First-principles data

Al₂PbBr₆ [R3] | rVV10 (remark: without LO-TO splitting) | top optical phonon: 457 cm⁻¹